Simulation summary

Ni-for-Si substitution at the (011) twin interface in MnP-type NiSi, replacing Si at a distance of 0.9 Å from the grain-boundary plane, 0.66 nm² per antisite atom / r2SCAN (remark: not checked against measurements) / impurity segregation energy with respect to a substitutional lattice site in bulk NiSi (negative if bound): 0.11 eV